Calculated properties

LDA predicts that the (1 1 0) surface plane of titanium mononitride (TiN) (9.0 Å film) has an E<sub>surf</sub> of 3.3 J m⁻². MACE-MPA-0 (machine-learned potential) predicts that the (001) surface of MnP-type NiSi in Pnma (13.8 Å film) has an E<sub>surf</sub> of 1.9 J m⁻². r2SCAN predicts that the (1 1 0) rocksalt strontia surface in Fm-3m (9.1 Å film) (remark: doubtful: it includes the strain energy of another functional's geometry) has an E<sub>surf</sub> of 1.4 J m⁻². MACE-MPA-0+D3(BJ) (machine-learned potential) predicts that the (0001) α-quartz germanium oxide surface (7.6 Å film) has an E<sub>surf</sub> of 1.1 J m⁻². PBEsol gives the (1 1 0) half-Heusler zirconium nickel tin surface (10.7 Å film) an E<sub>surf</sub> of 2.1 J m⁻². PET-OMAD-S (machine-learned potential) predicts that the (11-20) surface of GaAlPSb in P3m1 (6.2 Å film) has an E<sub>surf</sub> of 0.5 J m⁻². CHGNet 0.3.0 (machine-learned potential) gives the (1 0 1) CuAl2-type chromium diantimonide surface in I4/mcm (10.8 Å film) an E<sub>surf</sub> of 0.2 J m⁻². WC gives the (0 1 0) Ge<sub>2</sub>BiSbTe<sub>5</sub> surface in Cm (6.1 Å film) (remark: doubtful: it includes the strain energy of another functional's geometry) an E<sub>surf</sub> of 0.2 J m⁻².